formula & system & theory & remark & initial-state O 1s binding-energy shift (relative to its element's mean in the defect-free film) [eV] & initial-state O 1s binding-energy shift (relative to the same atom without the defect) [eV] \\
\hline
Ga-Zn-O in the amorphous phase (Ga:Zn at. ratio 1:1) & O atom (bonded to 2 Ga and 1 Zn; 3.18 Å from the defect) at an O vacancy (charge 0; the missing O was bonded to 2 Ga and 1 Zn; nearest metals Ga at 1.7 Å, Zn at 1.9 Å, Ga at 2.9 Å, Ga at 3.0 Å and Ga at 3.6 Å) & DFT-r2SCAN & not checked against measurements; a learned potential made the glass; includes a lasting rearrangement of the glass; with the core hole its sign may differ & -0.40 & -0.26 \\